Computed values

| Compound | Space group | System | Functional | Remark | Result |
|---|---|---|---|---|---|
| Hf3Rh | Fm-3m | - | HISS | - | lowest optical phonon at the zone centre (negative if imaginary) 92.15 cm⁻¹ |
| MgY3N | Pm-3m | - | LDA | - | formation energy -0.89 eV/atom |
| Si2CGe | Pmm2 | -2.25% axial strain in the [010] direction | PBEsol | - | volume 15.3 Å³/atom |
| BaSnF6 (barium hexafluorostannate) | R-3m | under uniaxial strain of +2% in the [11-20] direction, other dimensions fixed | PBEsol | - | static dielectric constant 12.0 |
| TaVRu2 | P4/mmm | in the unit cell of ZrVRu2 | HSE06 | - | lowest optical phonon at the zone centre (negative if imaginary) 121.3 cm⁻¹ |
| Ta2Ru2RhCo3 | C2/m | - | PET-OMat-S (machine-learned potential) | without LO-TO splitting | highest zone-center phonon frequency 272 cm-1 |
| wurtzite cadmium(II) selenide | - | +0.75% axial strain in the [11-20] direction | bond-order (force field) | - | energy relative to the unstrained cell 0.244 meV/atom; uniaxial stress, positive in tension 0.385 GPa |
| Ba2Ta2O7 | Imma | +3.6% [001]/[010] shear strain | GW (G0W0@HSE06) | - | computed smallest direct gap 5.174 eV |
| SnSi3GeO9 | C2 | - | r2SCAN | - | density 4.264 g/cm³; mean distance to the nearest neighbour 1.684 Å; lattice constant a 7.165 Å; lattice constant b 11.30 Å; lattice constant c 4.433 Å; β of the conventional cell 114.4 ° |
| KGeO6I | P312 | - | WC | - | volume 15.3 Å³/atom |
| ZnIn4P4S | R3m | - | PBEsol | - | elastic Debye temperature 297.9 K |
| C3BrN | P21/m | - | HSE06+D3 | without LO-TO splitting | highest zone-center phonon frequency 2390 cm-1 |